First-principles data

According to DFT-PBEsol, Y2Fe3CoB4 [#21] has a heat of formation of -0.5 eV per atom.
At the DFT-PBEsol level, Ga2Al2AsP3 [#6] shows a heat of formation of -0.4 eV per atom.
At the DFT-PBEsol level, HfRuTiN3 [Imm2] shows a heat of formation of -1.2 eV per atom.
At the SevenNet-l3i5 (machine-learned potential) level, TiCuAl4 [#38] shows a heat of formation of -0.3 eV per atom.
At the r2SCAN+rVV10 level, AuCu3-type YIn3 [#221] (remark: doubtful: it includes the strain energy of another functional's geometry) shows a heat of formation of -0.6 eV per atom.
According to DFT-PBEsol, LiNiOS [#156] has a heat of formation of -0.9 eV per atom.
At the r2SCAN+rVV10 level, β-Li2SO4 (remark: doubtful: it includes the strain energy of another functional's geometry) shows a heat of formation of -2.1 eV per atom. In the lab, it shows a formation enthalpy of -1436 kJ/mol (monoclinic).
According to DFT-r2SCAN, Nb4AsP3 [Cm] has a heat of formation of -1.0 eV per atom.
According to AM05, Mo6CoNiB6 [C2/m] (remark: doubtful: it includes the strain energy of another functional's geometry) has a heat of formation of -0.6 eV per atom.
At the rev-vdW-DF2 level, ordered Si0.5Ge0.5 [#45] (remark: doubtful: it includes the strain energy of another functional's geometry) shows a heat of formation of 0.2 eV per atom.
At the PET-OMat-S (machine-learned potential) level, Co3Ni2 [#12] shows a heat of formation of 0.0 eV per atom.
According to DFT-r2SCAN, shandite Ni3Pb2S2 has a heat of formation of -0.4 eV per atom.
According to DFT-PBE, chalcopyrite CuInTe2 (remark: doubtful: it includes the strain energy of another functional's geometry) has a heat of formation of -0.3 eV per atom. In experiments on it, the formation enthalpy is -107.1 kJ/mol.
According to PET-OMat-S (machine-learned potential), Cd2PbHg3S3Se3 [#157] has a heat of formation of -0.4 eV per atom.
At the WC level, Cd2Hg3ZnTe6 [#8] (remark: doubtful: it includes the strain energy of another functional's geometry) shows a heat of formation of -0.2 eV per atom.
According to PET-OMAD-S (machine-learned potential), MgZnGe2Te6 [#6] has a heat of formation of -0.2 eV per atom.